{"formula": "S3 Se3 Sn2 Zr1", "case": "two-dimensional structure", "xc": "rSCAN", "remark": "doubtful: it includes the strain energy of another functional's geometry", "mixing energy relative to isostructural ZrSn2S6 and ZrSn2Se6 sheets [meV per atom]": -5.776}
{"formula": "S1 Se5 Sn2 Zr1", "case": "two-dimensional structure", "xc": "WC", "remark": "doubtful: it includes the strain energy of another functional's geometry", "mixing energy relative to isostructural ZrSn2S6 and ZrSn2Se6 sheets [meV per atom]": -11.03}